DFT results

Crystal & Space group & System & Method & Remark & Result \\
\hline
InGaZnO4 (amorphous, low density, 5.53 g/cm³) & - & Zn atom (bonded to 4 O; 3.38 Å from the defect) at an O vacancy holding one H (charge +1; as H on metal; the missing O was bonded to 2 In and 1 Zn; nearest metals In at 2.1 Å, In at 2.1 Å, Zn at 2.7 Å, Zn at 3.6 Å and Zn at 3.6 Å) & r²SCAN & not checked against measurements; a learned potential made the glass; without the cell's charged background, about 0.2 eV higher per unit of positive charge; with the core hole its sign may differ & ΔEB(Zn 1s, initial state) with respect to the pristine-film Zn average -0.28 eV; initial-state chemical shift of the Zn 1s XPS binding energy from the same atom's defect-free value 0.05 eV \\
2-atom Ti cluster on the bare, p(2×2)-reconstructed Si(100) surface with buckled dimers & - & minimum-energy configuration found, non-reacted with the surface & GGA-PBEsol & the same calculation in r2SCAN+rVV10 missed its lab check; may include a change of the surface itself; an atom lies within the surface; rests on an intact structure that is metastable against reacting with the surface; the flat form isn't level & energy gain per atom on clustering of isolated adatoms (positive if clustering is favorable) -0.48 eV; energy to remove one atom from the cluster as an isolated adatom -0.95 eV; formation energy per metal atom (reference: bulk metal) 0.32 eV; average binding energy per atom of the supported cluster, free-atom reference (positive = bound) 5.50 eV \\
YCoAl2 & Cmcm & r2SCAN structure, axes a < c < b & GGA-PBEsol & - & specific Sharvin conductance, (001) plane 0.578 ×10¹⁵ S/m²; specific Sharvin conductance, (100) plane 0.632 ×10¹⁵ S/m²; specific Sharvin conductance, (010) plane 0.430 ×10¹⁵ S/m²; specific Sharvin conductance, (110) plane 0.621 ×10¹⁵ S/m²; specific Sharvin conductance, (101) plane 0.627 ×10¹⁵ S/m²; specific Sharvin conductance, (011) plane 0.559 ×10¹⁵ S/m² \\
Al(NMe2)3 adsorbed on Ir(111), with a quarter layer of O in fcc hollows (2×2) & - & non-dissociative adsorption, θ = 0.98 nm⁻² & r2SCAN+rVV10 & - & net atoms-in-molecules (Bader) charge on the adsorbate 0.95 e; ΔΦ -1.76 eV \\